MACE-MPA-0 (machine-learned potential) predicts that HfCu$_4$Zn [#216] has a cell volume per atom of 13.6 Å³ per atom.

r²SCAN gives Ga$_2$AlIn$_5$N$_8$ [#1] an average distance from In to its 4 nearest neighbors of 2.159 Å.

HSE gives HfZr$_3$P$_4$ [#221] (remark: without LO-TO splitting) a top zone-centre optical mode of 357 1/cm.

SOGGA gives LaCu$_5$ [#216] an incompressibility of 117 GPa.

B1WC gives ZnAlBO$_4$ [#82] a computed minimum direct band gap of 6.082 eV.

GGA-PBEsol gives LaAuS$_2$O [#4] a cell volume per atom of 22.5 Å³ per atom.

DFT-LDA predicts that HgCPN [P21/m] has a cell volume per atom of 18.1 Å³ per atom.

GGA-PBEsol predicts that Rb$_2$SeBr$_4$ [#139] has a cell volume per atom of 37.1 Å³ per atom.

EAM (force field) predicts that Ti$_2$Pt [#139] has a second-order elastic constant C$_{44}$ of 83.27 GPa, a Poisson's ratio ν$_H$ in the Hill approximation of 0.408, a longitudinal wave velocity of the polycrystalline aggregate of 4.431 km/s, a transverse elastic wave velocity in the polycrystal of 1.750 km/s and an elastic-constant Debye temperature T$_D$ of 229.9 K.

HSE gives PdIn$_2$ [#166] a computed E$_g$ of 0.00 eV.

DFT-LDA gives Ti$_5$Mn$_3$Ge$_4$ [#12] a DOS near E$_F$ (about ±0.4 eV) of 0.846 states/eV per atom, a spin polarisation in the vicinity of the Fermi level of 28.02 % and a maximum spin magnetic moment on a single atom of 1.804 Bohr magnetons.

r²SCAN gives LiSrCuF$_6$ [#149] (uniaxially strained by +2.25% along [1-100]) (remark: without LO-TO splitting) a top zone-centre optical mode of 517 1/cm.

SevenNet-l3i5 (machine-learned potential) gives ZnLaPt$_2$Al$_2$ [#164] (remark: without LO-TO splitting) a top zone-centre optical mode of 275 1/cm.

GGA-PBEsol gives InAl$_4$Sb$_5$ [#119] (-2.4% (001) biaxial strain, out-of-plane dimension fixed) (remark: doubtful) a low-frequency dielectric constant of 13.6.

TASK gives ICl3 [P-1] (at 2 GPa) a computed E$_g$ of 2.27 eV.

r2SCAN+D3(BJ) predicts that Ca2H2BrI [P4mm] (on the lattice of Sr2H2BrI) (remark: without LO-TO splitting) has a top zone-centre optical mode of 925 1/cm.